Calculations on trigonal PbVAsO6 (11-20) (P312, #149) (t_film = 7.5 Å) with HISS+SOC (remark: doubtful: it includes the strain energy of another functional's geometry) yield a surface energy of 0.29 J/m^2.
Calculations on cubic Ta12SnAu3 (Fm-3, #202) with HSE06 yield an average volume per atom of 18.0 Å^3/atom.
Calculations on the V(Se)^× defect (site 5 of 7) in trigonal Cd4Zn4Se7Te (P3m1, #156) (48-atom simulation cell, with respect to the elemental phases) with HSE06 (remark: doubtful: it includes the strain energy of another functional's geometry) yield a formation energy E_f of 3.43 eV.
Calculations on tetragonal SrPtGa3 (100) (I4mm, #107) (t_film = 10.9 Å) with GGA-PBEsol yield an E_vac − EF of 3.86 eV.
With HSE06, we obtain for a neutral Ba vacancy in Ba3SrAu4 (Im-3m) (32-atom cell) an average DOS within approximately ±0.4 eV of the Fermi level of 0.629 states/eV per atom.
Calculations on cubic TiNbWAl (F-43m, #216) with PBEsol+DMFT yield a largest persistent d-electron local moment in the paramagnet of 0.064 μB, an instantaneous d-shell moment (maximum over sites) of 1.750 μB and a mass enhancement factor of 1.097.
With r²SCAN, we obtain for the V(Se)^× defect in a sheet of TeSe2 (36-atom supercell) an average displacement of first-nearest-neighbor atoms away from the defect site of -0.042 Å.
With r²SCAN, we obtain for tetragonal GaAl5P6 (P-4m2, #115) an a of 3.873 Å and a lattice parameter c of 16.41 Å.